First-principles data

bare Si(100) slab with p(2×2) dimer buckling, surface Si atom (bonded to 3 Si, and to Cl of the adsorbate; 0.3 Å below the adsorbate-free surface's top heavy atom; one of 2 alike) beside reacted HfCl4 (split into Cl2Hf (on Si) and 2 × Cl (on Si)), coverage 0.85 × 10¹⁴ cm⁻² / r²SCAN on r²SCAN+rVV10 geometries (remark: other products may be lower) / Si Bader charge (ground state): 0.64 e / Si Bader charge (core-hole state, incl. hole charge): -0.50 e / spread of initial-state Si 2p3/2 binding-energy shifts over like sites (maximum minus minimum): 0.18 eV
clean Rh(111), Si atom (bonded to 4 C) of intact adsorbed SiMe4, coverage 1.01 × 10¹⁴ cm⁻² / r²SCAN on r²SCAN+rVV10 geometries (remark: the hole is probably overscreened in this small cell) / Si Bader charge (core-hole state, incl. hole charge): 1.83 e / increase in the adsorbate's Bader electron population with the core hole (an overestimate of the charge transfer): 0.31